DFT results

Formula; Case; Theory; Remark; ΔEel for the reaction [eV]; Reaction free energy at 200 °C with each gas at 1 bar [eV]; Reaction free energy at 300 °C with each gas at 1 bar [eV]; Reaction free energy at 400 °C with each gas at 1 bar [eV]
reaction Rh(C2H4)2(acac)(g) + 19/2 O3(g) → Rh(s) + 2 C2H4(g) + 3 CO2(g) + 2 CO(g) + 19/2 O2(g) + 7/2 H2O(g); acac: acetylacetonate; rev-vdW-DF2; this method missed its lab check, putting depositions too far uphill; -29.44; -36.32; -37.73; -39.11
overall ALD reaction Mo(PF₃)₆(g) + 6 H₂O₂(g) → Mo(s) + 6 POF₃(g) + 6 H₂O(g); -; r2SCAN+rVV10//rev-vdW-DF2; this method missed its lab check, putting depositions too far uphill; -21.28; -24.76; -25.43; -26.07
the reaction Ir(C2H4)2Cp(g) + 23/2 H2(g) → Ir(s) + 9 CH4(g); -; RPBE//rev-vdW-DF2; this method missed its lab check, putting depositions too far uphill; -11.69; -8.41; -8.08; -7.71
the reaction 1/2 [RuF5]2(g) + 5/2 HCHO(g) → Ru(s) + 5/2 CO(g) + 5 HF(g); -; RPBE//rev-vdW-DF2; this method missed its lab check, putting depositions too far uphill; -2.67; -5.81; -6.44; -7.06